{"compound": "the reaction Mo(NH3)Br* → MoBr* + NH3* on Mo/N-terminated β-Mo2N(001)", "method": "rev-vdW-DF2", "Mo-N bond length in the transition state (breaking bond) [Å]": 2.48, "imaginary frequency of the transition state (magnitude, rigid slab) [cm-1]": 106, "net atomic Bader charges summed over the adsorbate in the transition state [e]": -0.05, "change in forward activation energy on including zero-point energy [eV]": -0.03}